{"formula": "cubic Fe3AlH", "sg": "Pm-3m, no. 221", "xc": "GGA-PBEsol", "a-axis length [Å]": 3.636}
{"formula": "GaAl3O6", "sg": "R3", "case": "Si substituting for Ga, 1 in 4", "xc": "PET-OMat-S+D3(BJ) (machine-learned potential)", "ΔE_sub [eV]": -0.48}
{"formula": "zinc-blende mercury(II) sulfide(110) slab", "case": "12.5 Å film", "expt.": "HgS (phase not stated): ionisation energy = 5.9 eV (photoelectric threshold)", "xc": "WC", "E_vac − E_VBM [eV]": 5.33}
{"formula": "Li8Au4Ga2AsP", "sg": "Pm", "xc": "GGA-PBE", "electronic density of states near the Fermi level (within about 0.4 eV) [states/eV per atom]": 0.227}
{"formula": "rhombohedral InGa4Sb5(11-20) slab", "sg": "R3m, no. 160", "case": "8.9 Å film", "xc": "GGA-PBE", "electron affinity χ [eV]": 4.00}
{"formula": "nickel monogermanide (NiGe)", "case": "(100) film, about 8 Å thick", "xc": "DFT-LDA", "workfunction [eV]": 4.87}
{"formula": "Hf2CN", "sg": "R-3m", "case": "(11-20) surface, 8.0 Å film", "xc": "GGA-PBEsol", "mean nearest-neighbour distance [Å]": 2.179, "slab thickness between the outermost nuclei [Å]": 6.437, "shortest interatomic distance d_min [Å]": 2.136}
{"formula": "beta-nickel monoaluminide(110) slab", "case": "10.1 Å film", "xc": "RPBE", "remark": "doubtful: it includes the strain energy of another functional's geometry", "specific surface energy [J m⁻²]": 1.36}
{"formula": "Bi2Sb4TeSe8", "case": "sheet", "xc": "GGA-PBEsol", "formation energy per atom [eV/atom]": -0.25}
{"formula": "ZrTi2Ga4", "sg": "I4/mmm", "case": "Nb substituting for Zr, 1 in 4", "xc": "GGA-PBEsol", "a-axis length [Å]": 6.466, "unit-cell parameter c [Å]": 5.368, "average distance from the dopant site to its 4 nearest neighbors [Å]": 2.732, "relative change in mean atomic volume [%]": -1.038}
{"formula": "cubic Ti4Pt4Si3Ge", "sg": "P-43m, no. 215", "xc": "MACE-MPA-0 (machine-learned potential)", "bulk modulus B0 [GPa]": 174}
{"formula": "orthorhombic Ga3AsSb2", "sg": "Imm2, no. 44", "case": "neutral V_As, 30-atom cell, from the pure elements", "xc": "PET-OMAD-S (machine-learned potential)", "formation energy E_f [eV]": 2.70}